Computed values

Task: estimate the r2SCAN result for neutral Bi(i) in Bi2Pd3S2 in I213 (cell size N_atoms = 28).
Answer: density of states within about 0.4 eV of the Fermi level 0.337 states/eV per atom

Q: What does HSE06 give for Ni3PtFe3Mn in Imm2 (remark: doubtful: the cell isn't fully relaxed)?
A: The density of states within about 0.4 eV of the Fermi level is 0.293 states/eV per atom, the spin polarisation near the Fermi level is -23.36 % and the largest spin moment on one atom is 4.092 μB.

Task: estimate the HSE06 result for W substituting for Ta in HfTa2Nb2C5 in R-3m (1 in 8).
Answer: density of states within about 0.4 eV of the Fermi level 0.228 states/eV per atom

Task: estimate the LDA result for neutral Va(W) (site 2 of 3) in VW3S5Se3 in P3m1 (cell size N_atoms = 36).
Answer: density of states within about 0.4 eV of the Fermi level 0.272 states/eV per atom, spin polarisation near the Fermi level -2.31 %, net spin moment of the cell 1.481 μB and largest spin moment on one atom 0.462 μB

Task: estimate the PBEsol result for Fe(Ir) (next to 8 Ir and 4 Rh) in RhIr6V in P4/mmm (1 of 24 replaced).
Answer: density of states within about 0.4 eV of the Fermi level 0.928 states/eV per atom, spin polarisation near the Fermi level -1.93 %, net spin moment of the cell 2.734 μB and largest spin moment on one atom 2.504 μB

Task: estimate the HSE06+D3(BJ) result for Cl(S) (site 1 of 2) in PtSnS2Te2 in P3m1 (1 of 8 replaced).
Answer: density of states within about 0.4 eV of the Fermi level 0.293 states/eV per atom

Task: estimate the HSE06 result for Au(Ir) in Ir2TaZr in P4/mmm (1 of 16 replaced) (remark: doubtful: this method may have relaxed the cell to another structure than the given one).
Answer: density of states within about 0.4 eV of the Fermi level 0.435 states/eV per atom

Q: What does r²SCAN-L give for HfPtPd2Te8 in P3m1?
A: The density of states within about 0.4 eV of the Fermi level is 0.405 states/eV per atom.

Q: What does MVS give for Cd(Al) (next to 8 Al and 4 Ti) in Al4TaTi in I-4m2 (1 of 16 replaced)?
A: The density of states within about 0.4 eV of the Fermi level is 0.427 states/eV per atom.

Q: What does HSE06 give for Au(Pd) in Zn6PdCo in P4/mmm (1 of 4 replaced)?
A: The density of states within about 0.4 eV of the Fermi level is 0.333 states/eV per atom.

Task: estimate the SG4 result for neutral H(i) in Rh5ZrP in P4/mmm (cell size N_atoms = 28).
Answer: density of states within about 0.4 eV of the Fermi level 0.663 states/eV per atom

Q: What does HSE06 give for CrNb3 in C2/m?
A: The density of states within about 0.4 eV of the Fermi level is 0.685 states/eV per atom.

Q: What does r²SCAN+rVV10 give for Ru(Fe) (site 3 of 5) in Pt8Co3Fe5 in Pm (1 of 10 replaced)?
A: The density of states within about 0.4 eV of the Fermi level is 0.589 states/eV per atom, the spin polarisation near the Fermi level is -34.18 %, the net spin moment of the cell is 48.3 μB and the largest spin moment on one atom is 3.390 μB.

Q: What does r²SCAN+D3(BJ)-ATM give for B substituting for C (site 1 of 4) in SnSi5C4Ge2 in Pmm2 (1 in 16)?
A: The density of states within about 0.4 eV of the Fermi level is 0.101 states/eV per atom.

Task: estimate the HSE12s result for Cd substituting for Ag in Ca4AuAg2 in R-3m (1 in 8).
Answer: density of states within about 0.4 eV of the Fermi level 0.609 states/eV per atom

Task: estimate the TM result for Hf(Sc) in BiRuSc2 in P4/mmm (1 of 16 replaced).
Answer: density of states within about 0.4 eV of the Fermi level 0.438 states/eV per atom

Q: What does r²SCAN+rVV10 give for Co(Cr) in Pt5CrP in P4/mmm (1 of 4 replaced)?
A: The density of states within about 0.4 eV of the Fermi level is 0.577 states/eV per atom, the spin polarisation near the Fermi level is 50.77 %, the net spin moment of the cell is 13.13 μB and the largest spin moment on one atom is 3.399 μB.

Q: What does r2SCAN give for neutral P(i) in Ag8P in I4/mmm (cell size N_atoms = 27)?
A: The density of states within about 0.4 eV of the Fermi level is 0.255 states/eV per atom.

Q: What does PBEsol give for a neutral Y vacancy (next to 2 P, 1 S and 3 Se) in Y8P3Se4S in R-3m (32-atom cell)?
A: The density of states within about 0.4 eV of the Fermi level is 0.310 states/eV per atom.

Q: What does HSE06 give for Pt4ThLaSi4 in C2/m?
A: The density of states within about 0.4 eV of the Fermi level is 0.415 states/eV per atom.

Q: What does r2SCAN give for Te(Se) (site 1 of 2) in Pd3Se4 in R-3m (1 of 16 replaced)?
A: The density of states within about 0.4 eV of the Fermi level is 0.382 states/eV per atom.

Task: estimate the MGGAC result for Nb3Si5C8 in P3m1.
Answer: density of states within about 0.4 eV of the Fermi level 0.323 states/eV per atom

Q: What does r2SCAN give for Ga3InIr4La2 in P-4m2?
A: The density of states within about 0.4 eV of the Fermi level is 0.449 states/eV per atom.

Q: What does PBEsol give for neutral Vac(Ba) in Pd6Ba2SiAs in R-3m (cell size N_atoms = 30)?
A: The density of states within about 0.4 eV of the Fermi level is 0.365 states/eV per atom.